Simulation summary

DFT-LDA gives S4Se2Sn3 (C2/m) (remark: doubtful: it includes the strain energy of another functional's geometry) a heat of formation of -0.5 eV atom⁻¹. DFT (r2SCAN) predicts that the (110) surface of Pd3NiCu2 (P4/mmm) (6.2 Å film) (remark: doubtful: it includes the strain energy of another functional's geometry) has a surface formation energy of 1.6 J m⁻². vdW-DF2 gives AlFeHfPt (F-43m) a D(E) averaged from about 0.4 eV below to about 0.4 eV above EF of 0.459 states/eV per atom, a near-EF spin polarization of 58.81 % and a max. atomic spin moment ms of 1.069 Bohr magnetons. DFT (PBEsol) gives Co4Fe2Ni2Pt (C2/m) a heat of formation of 0.0 eV atom⁻¹.